Calculated properties

According to detailed balance with unit sticking on rev-vdW-DF2, Si$_2$H$_6$ on the Si-terminated (10$\bar{1}$2) surface of NbSi$_2$ (remark: this method missed its lab check on binding energies; some starts fell apart, so it may be short-lived) has a log₁₀ of the desorption rate coefficient in s⁻¹ at 200 °C of 6.3, a log₁₀ of the desorption rate coefficient in s⁻¹ at 300 °C of 8.1 and a log₁₀ of the desorption rate coefficient in s⁻¹ at 400 °C of 9.3.
According to detailed balance with unit sticking on r2SCAN+rVV10//rev-vdW-DF2, Ru(EtCp)2 adsorbed on Ru/Si-terminated CsCl-type RuSi(110) (remark: the same calculation in rev-vdW-DF2 missed its lab check on binding energies) has a log₁₀ of the desorption rate coefficient in s⁻¹ at 200 °C of 6.7, a log₁₀ of the desorption rate coefficient in s⁻¹ at 300 °C of 8.5 and a log₁₀ of the desorption rate coefficient in s⁻¹ at 400 °C of 9.8.
At the detailed balance with unit sticking on optB88-vdW//rev-vdW-DF2 level, SiH$_3$F/C54-TiSi$_2$(131) (Si/Ti-terminated, axis convention a < b < c) (remark: the same calculation in rev-vdW-DF2 missed its lab check on binding energies) shows a log₁₀ of the desorption rate coefficient in s⁻¹ at 200 °C of 4.0, a log₁₀ of the desorption rate coefficient in s⁻¹ at 300 °C of 6.2 and a log₁₀ of the desorption rate coefficient in s⁻¹ at 400 °C of 7.7.
According to detailed balance with unit sticking on optB88-vdW//rev-vdW-DF2, RhF$_6$ adsorbed on the Al/Rh-terminated RhAl(110) surface (remark: the same calculation in rev-vdW-DF2 missed its lab check on binding energies; some starts fell apart, so it may be short-lived) has a log₁₀ of the desorption rate coefficient in s⁻¹ at 200 °C of -45.1, a log₁₀ of the desorption rate coefficient in s⁻¹ at 300 °C of -34.6 and a log₁₀ of the desorption rate coefficient in s⁻¹ at 400 °C of -27.2.
At the detailed balance with unit sticking on optB88-vdW//rev-vdW-DF2 level, cyclo[C(CH3)CH2CH2CH2CH] adsorbed on Sc/Si-terminated ScSi(010) (axes c < a < b) (remark: the same calculation in rev-vdW-DF2 missed its lab check on binding energies; the program warned about an electronic state) shows a log₁₀ of the desorption rate coefficient in s⁻¹ at 200 °C of 7.2, a log₁₀ of the desorption rate coefficient in s⁻¹ at 300 °C of 8.8 and a log₁₀ of the desorption rate coefficient in s⁻¹ at 400 °C of 10.0.
According to detailed balance with unit sticking on r2SCAN+rVV10//rev-vdW-DF2, atomic I adsorbed on Si-terminated HfSi(210) (axes b < c < a) (remark: the same calculation in rev-vdW-DF2 missed its lab check on binding energies) has a log₁₀ of the desorption rate coefficient in s⁻¹ at 200 °C of -17.4, a log₁₀ of the desorption rate coefficient in s⁻¹ at 300 °C of -12.0 and a log₁₀ of the desorption rate coefficient in s⁻¹ at 400 °C of -8.1.
At the detailed balance with unit sticking on r2SCAN+rVV10//rev-vdW-DF2 level, HCHO adsorbed on Mo(111) (remark: the same calculation in rev-vdW-DF2 missed its lab check on binding energies) shows a log₁₀ of the desorption rate coefficient in s⁻¹ at 200 °C of -8.5, a log₁₀ of the desorption rate coefficient in s⁻¹ at 300 °C of -4.1 and a log₁₀ of the desorption rate coefficient in s⁻¹ at 400 °C of -1.0.
At the detailed balance with unit sticking on r2SCAN+rVV10//rev-vdW-DF2 level, the cyclo[C(CH$_2$CH$_3$)(SiI$_3$)CHCHCHCH] ring on Ni-terminated Ni$_2$Si(100), δ phase, axes ordered b < a < c (remark: the same calculation in rev-vdW-DF2 missed its lab check on binding energies) shows a log₁₀ of the desorption rate coefficient in s⁻¹ at 200 °C of -4.2, a log₁₀ of the desorption rate coefficient in s⁻¹ at 300 °C of 0.0 and a log₁₀ of the desorption rate coefficient in s⁻¹ at 400 °C of 2.9.
At the detailed balance with unit sticking on RPBE//rev-vdW-DF2 level, AlCl_ads on rhodium (211) (remark: the same calculation in rev-vdW-DF2 missed its lab check on binding energies) shows a log₁₀ of the desorption rate coefficient in s⁻¹ at 200 °C of -20.7, a log₁₀ of the desorption rate coefficient in s⁻¹ at 300 °C of -14.4 and a log₁₀ of the desorption rate coefficient in s⁻¹ at 400 °C of -9.9.
According to detailed balance with unit sticking on r2SCAN+rVV10//rev-vdW-DF2, PF3 adsorbed on Si-terminated MnP-type RhSi(011) (axes b < a < c) (remark: the same calculation in rev-vdW-DF2 missed its lab check on binding energies) has a log₁₀ of the desorption rate coefficient in s⁻¹ at 200 °C of 1.9, a log₁₀ of the desorption rate coefficient in s⁻¹ at 300 °C of 4.4 and a log₁₀ of the desorption rate coefficient in s⁻¹ at 400 °C of 6.1.
According to detailed balance with unit sticking on optB88-vdW//rev-vdW-DF2, CH$_3$CH(CH$_3$)CH$_3$ on the Al-terminated (110) surface of Al$_3$Ti (remark: the same calculation in rev-vdW-DF2 missed its lab check on binding energies) has a log₁₀ of the desorption rate coefficient in s⁻¹ at 200 °C of 11.2, a log₁₀ of the desorption rate coefficient in s⁻¹ at 300 °C of 11.8 and a log₁₀ of the desorption rate coefficient in s⁻¹ at 400 °C of 12.2.
At the detailed balance with unit sticking on rev-vdW-DF2 level, O$_2$ adsorbed on the Al/Co-terminated CoAl(110) surface (remark: this method missed its lab check on binding energies; some starts fell apart, so it may be short-lived) shows a log₁₀ of the desorption rate coefficient in s⁻¹ at 200 °C of -6.9, a log₁₀ of the desorption rate coefficient in s⁻¹ at 300 °C of -2.9 and a log₁₀ of the desorption rate coefficient in s⁻¹ at 400 °C of 0.0.
At the detailed balance with unit sticking on r2SCAN+rVV10//rev-vdW-DF2 level, AlHCl$_2$_ads on nickel (111) (remark: the same calculation in rev-vdW-DF2 missed its lab check on binding energies; some starts fell apart, so it may be short-lived) shows a log₁₀ of the desorption rate coefficient in s⁻¹ at 200 °C of -5.6, a log₁₀ of the desorption rate coefficient in s⁻¹ at 300 °C of -1.8 and a log₁₀ of the desorption rate coefficient in s⁻¹ at 400 °C of 0.8.
According to detailed balance with unit sticking on rev-vdW-DF2, O$_2$_ads on platinum (111) (remark: this method missed its lab check on binding energies) has a log₁₀ of the desorption rate coefficient in s⁻¹ at 200 °C of 8.1, a log₁₀ of the desorption rate coefficient in s⁻¹ at 300 °C of 9.6 and a log₁₀ of the desorption rate coefficient in s⁻¹ at 400 °C of 10.6.
At the detailed balance with unit sticking on rev-vdW-DF2 level, WF$_6$_ads on tungsten (110) (remark: this method missed its lab check on binding energies; an adsorbed state has a lower form, perhaps behind a barrier; some starts fell apart, so it may be short-lived) shows a log₁₀ of the desorption rate coefficient in s⁻¹ at 200 °C of 3.7, a log₁₀ of the desorption rate coefficient in s⁻¹ at 300 °C of 5.6 and a log₁₀ of the desorption rate coefficient in s⁻¹ at 400 °C of 7.0.
According to detailed balance with unit sticking on rev-vdW-DF2, adsorbed MoOCl on β-phase Mo$_2$N(001) with a mixed Mo–N termination (remark: this method missed its lab check on binding energies) has a log₁₀ of the desorption rate coefficient in s⁻¹ at 200 °C of -43.6, a log₁₀ of the desorption rate coefficient in s⁻¹ at 300 °C of -32.7 and a log₁₀ of the desorption rate coefficient in s⁻¹ at 400 °C of -25.1.
According to detailed balance with unit sticking on rev-vdW-DF2, Ir(111) with adsorbed CH2CF2 (remark: this method missed its lab check on binding energies) has a log₁₀ of the desorption rate coefficient in s⁻¹ at 200 °C of 2.5, a log₁₀ of the desorption rate coefficient in s⁻¹ at 300 °C of 5.1 and a log₁₀ of the desorption rate coefficient in s⁻¹ at 400 °C of 6.8.
At the detailed balance with unit sticking on RPBE//rev-vdW-DF2 level, AlCl adsorbed on the Al/Sc-terminated Al$_3$Sc(111) surface (remark: the same calculation in rev-vdW-DF2 missed its lab check on binding energies) shows a log₁₀ of the desorption rate coefficient in s⁻¹ at 200 °C of -2.7, a log₁₀ of the desorption rate coefficient in s⁻¹ at 300 °C of 0.5 and a log₁₀ of the desorption rate coefficient in s⁻¹ at 400 °C of 2.7.
At the detailed balance with unit sticking on optB88-vdW//rev-vdW-DF2 level, HCHO adsorbed on Al-terminated θ-CuAl2(001) (remark: the same calculation in rev-vdW-DF2 missed its lab check on binding energies) shows a log₁₀ of the desorption rate coefficient in s⁻¹ at 200 °C of -9.5, a log₁₀ of the desorption rate coefficient in s⁻¹ at 300 °C of -4.9 and a log₁₀ of the desorption rate coefficient in s⁻¹ at 400 °C of -1.6.
According to detailed balance with unit sticking on optB88-vdW//rev-vdW-DF2, SiFI3(ads) on NiSi(111) with Ni/Si termination (remark: the same calculation in rev-vdW-DF2 missed its lab check on binding energies) has a log₁₀ of the desorption rate coefficient in s⁻¹ at 200 °C of 9.1, a log₁₀ of the desorption rate coefficient in s⁻¹ at 300 °C of 10.5 and a log₁₀ of the desorption rate coefficient in s⁻¹ at 400 °C of 11.4.
At the detailed balance with unit sticking on rev-vdW-DF2 level, SiH3CH2CHCH2 adsorbed on Si-terminated IrSi(011) (axes b < a < c) (remark: this method missed its lab check on binding energies; a pose with a barely broken bond is lower; some starts fell apart, so it may be short-lived) shows a log₁₀ of the desorption rate coefficient in s⁻¹ at 200 °C of 5.8, a log₁₀ of the desorption rate coefficient in s⁻¹ at 300 °C of 8.0 and a log₁₀ of the desorption rate coefficient in s⁻¹ at 400 °C of 9.4.
At the detailed balance with unit sticking on optB88-vdW//rev-vdW-DF2 level, Al(C$_2$H$_5$)$_2$(CH$_3$O) on the Al-terminated (110) surface of Al$_3$Ta (remark: the same calculation in rev-vdW-DF2 missed its lab check on binding energies; some starts fell apart, so it may be short-lived) shows a log₁₀ of the desorption rate coefficient in s⁻¹ at 200 °C of -3.3, a log₁₀ of the desorption rate coefficient in s⁻¹ at 300 °C of 0.6 and a log₁₀ of the desorption rate coefficient in s⁻¹ at 400 °C of 3.3.
At the detailed balance with unit sticking on optB88-vdW//rev-vdW-DF2 level, AlH(CH$_3$)$_2$ adsorbed on the Al/Ni-terminated NiAl(110) surface (remark: the same calculation in rev-vdW-DF2 missed its lab check on binding energies) shows a log₁₀ of the desorption rate coefficient in s⁻¹ at 200 °C of -0.7, a log₁₀ of the desorption rate coefficient in s⁻¹ at 300 °C of 2.3 and a log₁₀ of the desorption rate coefficient in s⁻¹ at 400 °C of 4.5.
According to detailed balance with unit sticking on rev-vdW-DF2, cyclo-C(CHCH$_3$)CHCHCHCH adsorbed on Ru(10$\bar{1}$1) (remark: this method missed its lab check on binding energies) has a log₁₀ of the desorption rate coefficient in s⁻¹ at 200 °C of -23.4, a log₁₀ of the desorption rate coefficient in s⁻¹ at 300 °C of -16.0 and a log₁₀ of the desorption rate coefficient in s⁻¹ at 400 °C of -10.8.
According to detailed balance with unit sticking on rev-vdW-DF2, HCl on the Si-terminated (111) surface of CoSi$_2$ (remark: this method missed its lab check on binding energies) has a log₁₀ of the desorption rate coefficient in s⁻¹ at 200 °C of 11.9, a log₁₀ of the desorption rate coefficient in s⁻¹ at 300 °C of 12.2 and a log₁₀ of the desorption rate coefficient in s⁻¹ at 400 °C of 12.4.
At the detailed balance with unit sticking on rev-vdW-DF2 level, Br adsorbed on the Al-terminated γ-TiAl(110) surface (remark: this method missed its lab check on binding energies) shows a log₁₀ of the desorption rate coefficient in s⁻¹ at 200 °C of -19.0, a log₁₀ of the desorption rate coefficient in s⁻¹ at 300 °C of -13.2 and a log₁₀ of the desorption rate coefficient in s⁻¹ at 400 °C of -9.2.
At the detailed balance with unit sticking on rev-vdW-DF2 level, cyclo[CH2CH2CH2CH2CH2] adsorbed on Hf/N-terminated HfN(100) (remark: this method missed its lab check on binding energies; the program warned about an electronic state) shows a log₁₀ of the desorption rate coefficient in s⁻¹ at 200 °C of 11.1, a log₁₀ of the desorption rate coefficient in s⁻¹ at 300 °C of 11.8 and a log₁₀ of the desorption rate coefficient in s⁻¹ at 400 °C of 12.4.
At the detailed balance with unit sticking on rev-vdW-DF2 level, N$_2$ adsorbed on tetragonal MoSi$_2$(110) with mixed Mo/Si termination (remark: this method missed its lab check on binding energies) shows a log₁₀ of the desorption rate coefficient in s⁻¹ at 200 °C of 5.2, a log₁₀ of the desorption rate coefficient in s⁻¹ at 300 °C of 6.9 and a log₁₀ of the desorption rate coefficient in s⁻¹ at 400 °C of 8.1.
At the detailed balance with unit sticking on rev-vdW-DF2 level, adsorbed cyclo[CH(SiI$_3$)CHCHCHCH] on the Si-terminated TaSi$_2$(10$\bar{1}$2) surface (remark: this method missed its lab check on binding energies) shows a log₁₀ of the desorption rate coefficient in s⁻¹ at 200 °C of 4.9, a log₁₀ of the desorption rate coefficient in s⁻¹ at 300 °C of 7.6 and a log₁₀ of the desorption rate coefficient in s⁻¹ at 400 °C of 9.4.
At the detailed balance with unit sticking on rev-vdW-DF2 level, SiHCl$_3$_ads on cobalt (0001) (remark: this method missed its lab check on binding energies; some starts fell apart, so it may be short-lived) shows a log₁₀ of the desorption rate coefficient in s⁻¹ at 200 °C of 12.1, a log₁₀ of the desorption rate coefficient in s⁻¹ at 300 °C of 12.6 and a log₁₀ of the desorption rate coefficient in s⁻¹ at 400 °C of 13.0.
At the detailed balance with unit sticking on rev-vdW-DF2 level, cyclic CH$_2$CH$_2$CH$_2$CHCH adsorbed on the Si-terminated TiSi(210) surface (lattice parameters b < c < a) (remark: this method missed its lab check on binding energies) shows a log₁₀ of the desorption rate coefficient in s⁻¹ at 200 °C of 8.4, a log₁₀ of the desorption rate coefficient in s⁻¹ at 300 °C of 9.9 and a log₁₀ of the desorption rate coefficient in s⁻¹ at 400 °C of 10.8.
According to detailed balance with unit sticking on optB88-vdW//rev-vdW-DF2, MoH2Cp2 adsorbed on Si-terminated Mo5Si3(110) (remark: the same calculation in rev-vdW-DF2 missed its lab check on binding energies) has a log₁₀ of the desorption rate coefficient in s⁻¹ at 200 °C of 1.0, a log₁₀ of the desorption rate coefficient in s⁻¹ at 300 °C of 3.9 and a log₁₀ of the desorption rate coefficient in s⁻¹ at 400 °C of 5.9.